DFT results

| formula | case | method | remark | result |
|---|---|---|---|---|
| gas-phase dissociative electron attachment e⁻ + Al(EtCp)Me2 → Al(EtCp)Me⁻ (rearranged) + CH3 | - | r²SCAN-D4//ωB97X-D3(BJ) | not checked against measurements | E_th (thermochemical, 0 K) 2.18 eV |
| Cu4/(NH2 + H)/Si(100)-(2×1) (one pair on each dimer, all NH2 on the same side of the row) | lowest form found, unreacted with the surface | HSE06+D3(BJ)//r²SCAN+rVV10 | the same calculation in r2SCAN+rVV10 missed its lab check; an atom lies within the surface; rests on an intact structure that is metastable against reacting with the surface | mean adsorption energy per atom relative to free atoms (positive = exothermic) 2.44 eV; splitting energy into 2-atom + 2-atom adsorbed clusters 0.78 eV |
| Pca2₁ HfO2 with 3.12% Ti on the cation sites | stress-free, one quasi-random Hf31TiO64 cell, uniform polarization reversal with oxygen crossing the cation planes, through Pbcm | r²SCAN+rVV10 | not checked against measurements | polarisation switching barrier 160.2 meV per formula unit; relative energy of the reversed state (initial state = 0, dopants not redistributed) 0.0 meV per formula unit; P_s along c (ΔP/2) 68.3 μC/cm² |
| fragmentation of surface-bound Co(cyclo[CCHCHCHCH]) into Co and cyclo[CCHCHCHCH] adsorbates on the (110) face of CoAl (Al/Co-terminated) | - | harmonic transition-state theory on rev-vdW-DF2 | this method missed its lab check on barriers; the saddle has no imaginary mode on a rigid slab | lg(k_fwd/s⁻¹) at 200 °C 5.4; lg(k_fwd/s⁻¹) at 300 °C 6.8; lg(k_fwd/s⁻¹) at 400 °C 7.7 |
| free pair of neutral fluorine and vanadium atoms | lowest electronic state found, positive if the V end is positive | scalar-relativistic r²SCAN | - | μ(R = 0.9 Å) -3.38 D; μ(R = 1 Å) -3.22 D; μ(R = 1.1 Å) -2.58 D; μ(R = 1.2 Å) -1.83 D; μ(R = 1.3 Å) -0.54 D; μ(R = 1.4 Å) 0.28 D |
| amorphous mixed oxide of indium, gallium and zinc in the atomic proportions 1:1:2 | O atom (bonded to 4 Zn at 1.94 to 2.06 Å), defect-free, quenched sample 5 | LAK on r²SCAN geometries | such values missed their lab check; a learned potential made the glass | ¹⁷O C_Q 2.75 MHz |
| gaseous InMe2(NCO)⁺ | doublet, cation of: (isocyanato)dimethylindium | ωB97X-D3(BJ) | - | energy of zero-point vibrations 2.261 eV |
| amorphous InGaZnO4 generated with a cooling rate of 3 K/ps | Ga atom (bonded to 4 O; to 5 O without the defect; 2.58 Å from the defect) at an O vacancy (charge +2; the missing O was bonded to 2 In, 1 Ga and 1 Zn; nearest metals Zn at 2.0 Å, In at 2.4 Å, Ga at 2.6 Å, In at 2.8 Å and Zn at 3.2 Å) | r2SCAN | not checked against measurements; a learned potential made the glass; without the cell's charged background, about 0.2 eV higher per unit of positive charge; with the core hole its sign may differ | initial-state Ga 1s core-level binding energy shift relative to the Ga average in the defect-free film 0.53 eV; ΔE_B(Ga 1s, initial state) with respect to the same site in the defect-free cell 0.37 eV |
| reaction Ru(tmm)(CO)3(g) + 4 SiHCl3(g) → RuSi(s) + 3 SiCl4(g) + 2 C2H2(g) + 3 CO(g) + 3 H2(g) | tmm: trimethylenemethane | r²SCAN+rVV10//rev-vdW-DF2 | this method missed its lab check, putting depositions too far uphill | reaction energy without zero-point or thermal corrections 6.16 eV; ΔG at 200 °C with each gas at 1 bar 1.80 eV; ΔG at 300 °C with each gas at 1 bar 1.02 eV; ΔG at 400 °C with each gas at 1 bar 0.24 eV |
| COOH on Cl/Mo(110) at an Cl precoverage of 8.9 atoms/nm² | 1.12 nm² cell | RPBE//rev-vdW-DF2 | the same calculation in rev-vdW-DF2 missed its lab check on clean surfaces; the layer rearranges into a higher form than its reference, and a lower one may exist | formation energy referenced to gas-phase H2O, CH4 and H2 3.53 eV; E_ads − E_ads(clean surface), positive if weaker 1.99 eV |
| SiO2 (amorphous, low density) | reaction Si-O + H2O → Si-OH + H-O of one molecule with one Si-O bond, at one 1.61 Å bond picked as typical, with the attacked Si bonded to 4 O, and the leaving O to 2 Si at an angle of 146° to the bond | PBE0-D3(BJ) on r²SCAN+rVV10 geometries | the glass is a bond-switching model | theoretical electronic gap of the cell at k = 0 before the gas molecule enters 8.24 eV; theoretical Γ-point band gap of the supercell in the pre-reaction complex 7.71 eV; theoretical Γ-point band gap of the cell at the transition state 7.69 eV; theoretical cell bandgap at the Γ point after the reaction 8.19 eV |
| gas-phase DEA reaction PtBr3 + e⁻ → PtBr2 + Br⁻ | - | ωB97M-V//ωB97X-D3(BJ) | not checked against measurements | E_th (thermochemical, 0 K) -1.78 eV |